According to DFT-r2SCAN, the (111) surface of PuRh3 intermetallic (Pm-3m, No. 221) (9.1 Å film) has a WF of 3.88 eV.
At the r2SCAN+D3(BJ) level, the (10-10) surface of scandium zinc nitride (Sc3ZnN) (R-3c, No. 167) (3.5 Å film) shows a WF of 2.93 eV.